[GGA-PBEsol] rhodium in Fm-3m, isotropic in-plane tensile strain, (111) orientation, out-of-plane lattice spacing optimized (remark: not checked against measurements; in r2SCAN an instability sets in before the peak): ideal biaxial tensile strength σ_id (first peak in true stress) = 36.3 GPa, biaxial engineering strain ε_peak corresponding to the peak stress = 14 %
[HSE06 on r²SCAN geometries] alumina in R-3c, corundum phase, (11-20) biaxial tension, equal in-plane strains, relaxed along the plane normal (remark: not checked against measurements; in r2SCAN an instability sets in before the peak): ideal biaxial strength estimated at the r2SCAN peak strain = 33.0 GPa
[r²SCAN] nickel monoaluminide in Pm-3m, isotropic in-plane tensile strain, (111) orientation, out-of-plane lattice spacing optimized (remark: not checked against measurements; in r2SCAN an instability sets in before the peak): ideal biaxial tensile strength σ_id (first peak in true stress) = 31.1 GPa, biaxial engineering strain ε_peak corresponding to the peak stress = 18 %, theoretical strength as a fraction of the biaxial elastic modulus = 0.078
[GGA-PBEsol] silica in P3121, alpha-quartz lattice, isotropic in-plane tensile strain on (0001), stress-free in the perpendicular direction (remark: not checked against measurements; in r2SCAN an instability sets in before the peak; the crystal gives way abruptly): ideal biaxial tensile strength σ_id (first peak in true stress) = 52.3 GPa, biaxial engineering strain ε_peak corresponding to the peak stress = 39 %
[RPBE] titanium disilicide in Fddd, C54 structure, axes b < a < c, in biaxial tension in (010), equal strains in the plane, free along its normal (remark: not checked against measurements; in r2SCAN an instability sets in before the peak): ideal biaxial tensile strength σ_id (first peak in true stress) = 19.5 GPa, biaxial engineering strain ε_peak corresponding to the peak stress = 14 %
[r²SCAN] tantalum nitride in P-6m2, WC-type phase, biaxial tension in (10-10), ε_xx = ε_yy, σ_zz = 0, z normal to the plane (remark: not checked against measurements): ideal biaxial tensile strength σ_id (first peak in true stress) = 58.2 GPa, biaxial engineering strain ε_peak corresponding to the peak stress = 16 %, theoretical strength as a fraction of the biaxial elastic modulus = 0.071
[HSE06 on r²SCAN geometries] Si3N4 in P63/m, β-Si3N4-type structure, in biaxial tension in (10-10), equal strains in the plane, free along its normal (remark: not checked against measurements): ideal biaxial strength estimated at the r2SCAN peak strain = 44.4 GPa